Computed values

Calculations on ScAu2Al (Fm-3m) with PBEsol yield an incompressibility of 132 GPa.
With r2SCAN, we obtain for Nb2Ru5SiB2 (P4/mbm) an incompressibility of 297 GPa.
Calculations on Ag$_{2}$CdSiSeS$_{3}$ (Pc) with r²SCAN+rVV10 yield an incompressibility of 56 GPa.
With r²SCAN+rVV10, we obtain for ZrMoN$_{2}$ (Pnma) an incompressibility of 300 GPa.
Calculations on Fe$_{5}$B$_{3}$ (I4/mcm) with r2SCAN yield an incompressibility of 228 GPa.
With r2SCAN, we obtain for MoNi$_{5}$Cu$_{2}$ (I4/mmm) an incompressibility of 216 GPa.
With r²SCAN+U, we obtain for nickel sulphate (NiSO$_{4}$) (Cmcm) an incompressibility of 94 GPa.
Calculations on Sr3Au4Sn4 (Immm) with r2SCAN yield an incompressibility of 58 GPa.
With r2SCAN, we obtain for Ba3AlAs3 (Cmce) an incompressibility of 40 GPa.
With r²SCAN+rVV10, we obtain for Ge$_{3}$TeSe$_{2}$ (C2/m) an incompressibility of 29 GPa.
With r2SCAN, we obtain for Fe$_{3}$Co$_{4}$Si (R-3m) an incompressibility of 207 GPa.
Calculations on EuCu$_{3}$O$_{4}$ (Pm-3n) with r²SCAN+U yield an incompressibility of 164 GPa.
Calculations on Zr$_{4}$TaN$_{4}$ (I4/m) with r2SCAN yield an incompressibility of 244 GPa.
With r2SCAN, we obtain for Pd5TlSb (P4/mmm) an incompressibility of 142 GPa.
Calculations on Ge$_{2}$WO$_{5}$ (P2$_{1}$/c) with r2SCAN yield an incompressibility of 16 GPa.
Calculations on Y$_{3}$Pt$_{2}$In$_{3}$ (P-62m) with r²SCAN+rVV10 yield an incompressibility of 92 GPa.
With r2SCAN, we obtain for ScGa$_{3}$N$_{4}$ (Cm) an incompressibility of 178 GPa.
Calculations on AgZnGaS$_{3}$ (Cm) with r²SCAN+rVV10 yield an incompressibility of 75 GPa.
Calculations on Ta$_{8}$Mo (I4/mmm) with r2SCAN yield an incompressibility of 210 GPa.
With r²SCAN+rVV10, we obtain for NaIn$_{2}$Ga (P4/mmm) an incompressibility of 40 GPa.
With r²SCAN+rVV10, we obtain for Ca$_{2}$BiF (P4/nmm) an incompressibility of 50 GPa.
With r²SCAN+U, we obtain for BaCr$_{3}$(P$_{2}$O$_{7}$)$_{2}$ (P2$_{1}$/c) an incompressibility of 62 GPa.
Calculations on LuCu$_{4}$Al$_{8}$ (I4/mmm) with r2SCAN yield an incompressibility of 116 GPa.
With r²SCAN+rVV10, we obtain for SrGa2Te4 (Cccm) an incompressibility of 28 GPa.
Calculations on CoAl$_{6}$Si$_{2}$ (P-62m) with r2SCAN yield an incompressibility of 104 GPa.
Calculations on Ba$_{3}$NiO$_{5}$ (I4/mcm) with r2SCAN yield an incompressibility of 78 GPa.
Calculations on BaCuCl3 (Cmcm) with r²SCAN+rVV10 yield an incompressibility of 33 GPa.
Calculations on Ti2VO4 (C2/m) with r²SCAN+U yield an incompressibility of 148 GPa.
Calculations on AgSn$_{4}$ (Ccce) with r2SCAN yield an incompressibility of 56 GPa.
Calculations on Bi2In2Te5 (P-3m1) with r²SCAN+rVV10 yield an incompressibility of 35 GPa.
Calculations on ScAu$_{4}$In (F-43m) with r2SCAN yield an incompressibility of 125 GPa.
Calculations on YGeTe$_{3}$ (R-3) with r²SCAN+rVV10 yield an incompressibility of 24 GPa.